{"compound": "monoclinic InGaZnO4 (IGZO)", "space_group": "P2/m", "system": "F–N complex (F_O–N_O), Ga and Zn ordered in rows, charge +1, spin 1/2, on the O site with 2 Ga and 2 Zn at a mean 2.03 Å and the O site with 3 In and 1 Zn at a mean 2.12 Å, about Cs symmetry, nucleus: Zn with 3 O at 1.94 to 2.15 Å, 1 N at 1.95 Å and 1 F at 2.20 Å, 1.95 Å from the atom with the most spin", "method": "r2SCAN on HSE06 geometries", "remark": "the isotropic part lacks core polarization", "a_iso(⁶⁷Zn) [MHz]": -30.6, "⁶⁷Zn anisotropic hyperfine constant b (A∥ = a + 2b) [MHz]": -1.72}
{"compound": "wurtzite ZnO", "space_group": "P63mc", "system": "N on O's site next to N on O's site, charge +1, spin 1/2, about C1 symmetry, nucleus: Zn with 2 O at 1.98 to 2.00 Å, 1 N at 2.10 Å and 1 Zn at 2.57 Å, 2.81 Å from the atom with the most spin", "method": "HSE06", "remark": "this charge is never the stable one; the isotropic part lacks core polarization", "a_iso(⁶⁷Zn) [MHz]": 10.9, "⁶⁷Zn anisotropic hyperfine constant b (A∥ = a + 2b) [MHz]": 4.70}